compound, case, theory, remark, result
alpha-gallium(III) nitride, "tungsten in an interstitial position, charge +1, spin 1/2, about Cs symmetry, nucleus: Ga with 4 N at 1.93 to 1.95 Å, 4.96 Å from the atom with the most spin, mean of 2 alike", HSE06, -, nuclear quadrupole coupling constant (NQCC) of gallium-69 -6.80 MHz; asymmetry of the EFG tensor 0.53; Voronoi atomic spin population ρ 0.002 electrons; p-projected spin magnetization within the atom's PAW sphere 0.001 electrons
beta-gallia, "zinc-on-gallium substitution adjacent to an iron-on-gallium substitution, charge +1, spin 3/2, on the Ga site with 4 O at a mean 1.84 Å and the Ga site with 6 O at a mean 2.00 Å, about C1 symmetry, nucleus: Ga with 6 O at 1.91 to 2.16 Å, 3.09 Å from the atom with the most spin", PBEsol on HSE06 geometries, "the ground state is unsure; the sign means little, as η is near 1", nuclear quadrupole coupling constant (NQCC) of gallium-69 19.7 MHz